{"formula": "Si2SrTi", "sg": "Pmc21", "xc": "PW91", "remark": "doubtful: it includes the strain energy of another functional's geometry", "energy of formation [eV/atom]": -0.29}
{"formula": "Cd3S5SeZn3", "sg": "Cm", "xc": "DFT (PBE)", "computed band gap [eV]": 1.37}
{"formula": "AgLiO6Ta2", "sg": "Cmmm", "case": "P = 6 GPa", "xc": "DFT (PBE)", "mean electron mass [m_e]": 0.41}
{"formula": "Co3Ni3Ru2", "sg": "P-4m2", "xc": "MS2", "remark": "doubtful: it includes the strain energy of another functional's geometry", "energy of formation [eV/atom]": 0.09}